diamond-cubic Ge, silicon-oxygen pair (Si_Ge–O_i), at the measured lattice, charge 0, Cs symmetry, local vibrational mode: the highest of 4, shared by the defect's O and Si by DFT (r2SCAN) -> ²⁸Si→³⁰Si isotope shift of the harmonic frequency for the defect's Si atom -7.0 cm^-1, harmonic ¹⁶O → ¹⁸O isotope shift for the defect O atom -45.1 cm^-1
the reaction CH3CH2I* → C2H5* + I* on Ru(0001) precovered with 1.9 (EtCp) per nm², 1.59 nm² cell by optB88-vdW//rev-vdW-DF2 (remark: not checked against measurements) -> reaction energy relative to isolated adsorbed species, without coadsorbate interactions -1.29 eV
first transition state in the aqueous cleavage of the Ge-O bond of Ge(GeH3)3-OH (a cluster model of germanium) by water, 3 further explicit waters, in pure water, associative path; at this point: Ge-O forms and 2 H transfers by ωB97M-V/SMD//B3LYP-D4 -> Wiberg bond index of the Ge–O bond to the leaving group 0.40, IAO partial charge of the central Ge 0.37 e, IAO atomic charge on the departing O atom -0.72 e, Ge-O Wiberg bond order (forming bond) 0.23
zinc-blende GaSb, antimony-on-gallium antisite (Sb_Ga), μ_tot(q = +2) = 0 μB, μ_tot(q = +1) = 1 μB by HISS (remark: from an extrapolated curve; such barriers missed their lab check, and real ones can be far lower) -> ΔE_b for electron capture, q = +2 (classical, from potential energy curves along the configuration coordinate) 0.71 eV
bare (110)-oriented Mo, band of the skeletal bend at N bonded to two C and two Mo (mixed with the antisymmetric Mo-N stretch of N bonded to two C and two Mo; the lower in wavenumber of 2 such; one mode per cell) at the reacting site after the step SiMe3(NMe2) → SiMe3* + NMe2*, 1.1 nm² supercell by r2SCAN+rVV10 (remark: the product may have lower forms) -> participation of the named motion in the band 37 %
SiO2 on GaN(1-100), Si atom (bonded to 3 O at 1.56 to 1.58 Å; 2.0 Å from the defect's centre; 5.8 Å into the amorphous SiO2 from the interface) at an O vacancy (charge +2; 5.5 Å into the amorphous SiO2 from the interface) in a stack by hybrid DFT (HSE06) (remark: one small model of the interface) -> IAO atomic charge of silicon in the electronic ground state 1.91 e
α-cristobalite SiO2(101) with 4.9 single silanols per nm², reaction O-WF5* + AlMe3 → O-WMeF4* + AlMe2F (ligand swap with a co-reactant; following O-H* + WF6 → O-WF5* + HF; the grafted W is bonded to one O of the surface), 1.63 nm² cell by HSE06-D3(BJ)//r2SCAN+rVV10 (remark: not checked against measurements) -> reactant adsorption energy (negative if bound) -1.08 eV, energy change on going from the separated reactants to the separated products -0.42 eV, product-complex energy relative to the separated reactants (products adsorbed, not yet desorbed) -0.59 eV, desorption energy of the gaseous product 0.17 eV
reaction Ir(C2H4)2(Cp)* → Ir(cyclo[CCHCHCHCH])(C2H4)2* + H* on Ir(211) precovered with 1.6 (Cp) per nm², 1.82 nm² surface supercell by rev-vdW-DF2 (remark: this method missed its lab check on clean surfaces' barriers) -> apparent activation energy relative to the gas-phase reactant -2.51 eV, coverage-induced shift of the transition-state energy from its clean-surface value, both relative to the gas phase 1.30 eV
wurtzite GaN [P63mc, no. 186], arsenic-fluorine pair (As_N–F_N), μ_tot(q = +1) = 1 μB, μ_tot(q = 0) = 0 μB by HISS (remark: one charge is never the lowest (negative U); this method missed its lab check) -> transition level ε(0/+) measured from the VBM 2.37 eV, transition level ε(0/+) measured down from the CBM 1.69 eV
abstraction reaction Ni(TMEDA)Cl2 + F -> Ni(CH3N(CH2)CH2CH2N(CH3)CH3)Cl2 + HF (gas phase), tmeda: tetramethylethylenediamine by ωB97X-D3(BJ) (remark: spin-contaminated) -> Hirshfeld charge q(Ni) in the first product 0.20 e
third intermediate in the aqueous cleavage of the Hf-O bond of Hf(OH)3-OHf(OH)3 (a cluster model of HfO2) by HO2⁻ (keeping its O-O bond), 3 further explicit waters, etchant at 1 mol/L, a path on which the metal first binds the new group; at this point: with the bond whole and a new group other than water on the metal by ωB97M-V/SMD//B3LYP-D4 -> Wiberg bond index of the Hf–O bond to the leaving group 0.46, IAO partial charge of the central Hf 1.66 e, IAO atomic charge on the departing O atom -0.82 e
decomposition of adsorbed Mo(NH3)Br3 to adsorbed MoBr3 and NH3 over the Mo/N-terminated (001) surface of β-Mo2N by rev-vdW-DF2 (remark: this method missed its lab check; the barrier may be far too high, as the path may not begin at the reactant's lowest pose; a reactant or product has no intact minimum; further bonds break past the saddle) -> activation energy (E_a) relative to the adsorbed reactant state 0.36 eV
an isolated pair of neutral La and Re atoms, lowest electronic state found, head-on collision, by centre-of-mass energy by scalar-relativistic PBE0 (remark: not checked against measurements; lacks spin-orbit coupling, which matters here) -> distance of closest approach at 1 eV 1.829 angstrom, distance of closest approach at 3 eV 1.768 angstrom, distance of closest approach at 10 eV 1.639 angstrom, distance of closest approach at 30 eV 1.467 angstrom, distance of closest approach at 100 eV 1.235 angstrom, distance of closest approach at 300 eV 1.008 angstrom
the aqueous cleavage of the Si-O bond of Si(OH)3-OSi(OH)2F (a cluster model of SiO2) by HF, 3 further explicit waters, etchant at 1 mol/L, associative path by LC-ωPBE-D3(BJ)/SMD//B3LYP-D4 (remark: this method missed its lab check) -> relative Gibbs energy of the pre-reactive complex (25 °C, separated reactants as zero) 11.7 kJ/mol, G(TS1) − ΣG(isolated reactants) at 25 °C (Si–F bond formation and 2 H transfers) 49.5 kJ/mol, relative free energy ΔG of the adduct IM1 at 25 °C (separated reactants taken as zero) 32.7 kJ/mol, relative Gibbs energy of TS2 (hydrogen transfer, 25 °C, separated reactants as zero) 36.8 kJ/mol, ΔG(separated reactants → adduct Int2) at 25 °C 36.6 kJ/mol, Gibbs free energy of TS3 (Si-O bond cleavage) relative to the separated reactants at 25 °C 41.4 kJ/mol
AlN [P63mc, no. 186], substitutional Ti on the Al site at a pure-edge threading dislocation (b = a), Burgers vector 1/3⟨11-20⟩, line along [0001], glide plane (1-100), core structure: 4 ring, one defect per 10.0 Å of line by HSE06 on r2SCAN geometries (remark: the same calculation in r2SCAN missed its lab check in Si; the clean core has a lower form, which was corrected for) -> defect–dislocation interaction energy at E_F = E_g/2 above the VBM, attraction counted as positive, charge 0 at the core and +1 in bulk 1.26 eV, segregation energy to the dislocation for charge state +1, sign chosen so that positive means attraction 0.96 eV, segregation energy to the dislocation for charge state 0, sign chosen so that positive means attraction 2.00 eV
amorphous indium-gallium oxide (1:2 In:Ga), O atom (bonded to 3 In; 3.54 Å from the defect) at an O vacancy (charge +2; the missing O was bonded to 1 In and 2 Ga; nearest metals Ga at 1.8 Å, In at 2.1 Å, Ga at 2.6 Å, Ga at 3.2 Å and In at 3.3 Å) by HSE06 on r2SCAN geometries (remark: such values missed their lab check; a learned potential made the glass; includes a lasting rearrangement of the glass) -> ¹⁷O quadrupole coupling constant (C_Q) 4.99 MHz